First-principles data

At the DFT (PBEsol) level, SmRuGe(100) surface (P4/nmm, #129) (4.3-Å-thick slab) shows a density of states within about 0.2 eV of the Fermi level of 3.652 states/eV per atom, a spin polarisation near the Fermi level of 82.05 % and a largest spin moment on one atom of 5.541 μB.
At the DFT (PBEsol) level, the (110) surface of YSc2Ni3 (P4/mmm) (4.5 Å film) shows a density of states within about 0.2 eV of the Fermi level of 0.757 states/eV per atom.
At the DFT (PBEsol) level, Ag3CuIn(100) surface (Pnma, #62) (13.9-Å-thick slab) (remark: doubtful) shows a density of states within about 0.2 eV of the Fermi level of 0.329 states/eV per atom.
At the DFT-LDA level, Ti5Mo3 (P4/mmm) shows a density of states within about 0.2 eV of the Fermi level of 1.588 states/eV per atom.
According to BLYP, the (10-10) surface of MgAu2AgAl2 (P-3m1) (3.9 Å film) has a density of states within about 0.2 eV of the Fermi level of 0.332 states/eV per atom.
At the r²SCAN+SOC level, the (110) surface of WMoGe2Si2 (P4/mmm) (9.2 Å film) shows a density of states within about 0.2 eV of the Fermi level of 0.506 states/eV per atom.
According to WC, Mo2ReSe6 (Cm) has a density of states within about 0.2 eV of the Fermi level of 0.470 states/eV per atom.
At the DFT (PBEsol) level, Pd4Au(001) surface (Immm, #71) (13.9-Å-thick slab) shows a density of states within about 0.2 eV of the Fermi level of 1.924 states/eV per atom.
At the WC level, a (001) film of Hf2Ta3 (about 9 Å thick ({433} on the underlying cubic axes)) shows a density of states within about 0.2 eV of the Fermi level of 1.188 states/eV per atom.
At the SOGGA level, a (010) film of La2YRhPd2Sn3 (about 13 Å thick ({10-10} on the underlying hexagonal axes), with Lu for the outermost La) shows a density of states within about 0.2 eV of the Fermi level of 0.615 states/eV per atom.
According to HSE06 hybrid DFT, the (110) surface of In6Ga2Bi (C2/m) (8.5 Å film) has a density of states within about 0.2 eV of the Fermi level of 0.341 states/eV per atom.
At the DFT-LDA level, Pt2Sn3(11-20) surface (R-3c, #167) (10.2-Å-thick slab) shows a density of states within about 0.2 eV of the Fermi level of 0.494 states/eV per atom.
According to DFT (PBEsol), Fe2Si(10-10) surface (P-62m, #189) (16.7-Å-thick slab) has a density of states within about 0.2 eV of the Fermi level of 0.818 states/eV per atom, a spin polarisation near the Fermi level of -48.15 % and a largest spin moment on one atom of 2.390 μB.
At the DFT (PBEsol) level, the (100) surface of BaAl2Sn2 (I4/mmm) (9.3 Å film) (remark: doubtful) shows a density of states within about 0.2 eV of the Fermi level of 0.481 states/eV per atom.
At the DFT-LDA level, SrIn5(10-10) surface (P6/mmm, #191) (4.5-Å-thick slab) (remark: doubtful) shows a density of states within about 0.2 eV of the Fermi level of 0.596 states/eV per atom.
At the HSE06 hybrid DFT level, Mg3YCu3(0001) surface (P63/m, #176) (8.7-Å-thick slab) shows a density of states within about 0.2 eV of the Fermi level of 0.492 states/eV per atom.